First-principles data

r2SCAN+rVV10 gives the reaction Al* + 3 F* + 2 Hhfac(g) → Al vacancy + AlF(hfac)2(g) + 2 HF(g) at a top Al atom (originally bonded to 6 F) on α-AlF₃(011̄2) at its sixfold-coordinated site (surface area of 1.92 nm² per cell) (remark: this method missed its lab check on which materials etch) an overall reaction energy per atom removed of 4.69 eV. r2SCAN+rVV10 predicts that the reaction Hf* + 4 F* + 3 H2(g) → Hf vacancy + HfH3F(g) + 3 HF(g) at a top Hf atom (originally bonded to 6 F) on HfF₄ (1̄11) (surface area of 1.78 nm² per cell) (remark: this method missed its lab check on which materials etch) has an overall reaction energy per atom removed of 9.95 eV. rev-vdW-DF2//r2SCAN+rVV10 gives the etch reaction PbF2(s) + 2 HI(g) → PbI2(g) + 2 HF(g) of PbF₂ bulk (space group Fm-3m) (remark: only r2SCAN+rVV10 has a lab check's verdict) an overall reaction energy per atom removed of 0.98 eV. rev-vdW-DF2//r2SCAN+rVV10 predicts that the reaction Cr* + 3 F* + 3 Sn(acac)2(g) → Cr vacancy + Cr(acac)3(g) + 3 SnF(acac)(g) at a top Cr atom (originally bonded to 5 F) on CrF3(01-12) at its fivefold site (1.27 nm² cell) (remark: r2SCAN+rVV10 missed its lab check on which materials etch; includes a rearrangement of the surface; its electronic state is in doubt) has an overall reaction energy per atom removed of 2.12 eV. RPBE//r2SCAN+rVV10 gives the etch reaction CuCl2(s) + SMe2(g) → CuCl2(SMe2)(g) of CuCl₂ bulk (space group C2/m) (remark: only r2SCAN+rVV10 has a lab check's verdict) an overall reaction energy per atom removed of -0.31 eV. ωB97M-V//r2SCAN+rVV10 gives the etch reaction MnCl2(s) + H2(g) → MnHCl(g) + HCl(g) of MnCl₂ bulk (space group R-3m) (remark: only r2SCAN+rVV10 has a lab check's verdict) an overall reaction energy per atom removed of 4.10 eV. RPBE//r2SCAN+rVV10 predicts that the reaction Ni* + PF3(g) → Ni(PF3)(g) at the added Ni atom (originally bonded to 3 Ni) on Ni(111) slab with an adatom (surface area of 1.30 nm² per cell) (remark: not checked against measurements) has an overall reaction energy per atom removed of 1.36 eV. rev-vdW-DF2//r2SCAN+rVV10 gives the etch reaction Co(s) + 2 HCOOH(g) → Co(HCOO)2(g) + H2(g) of elemental Co in bulk form (space group P63/mmc) (remark: only r2SCAN+rVV10 has a lab check's verdict) an overall reaction energy per atom removed of 2.04 eV.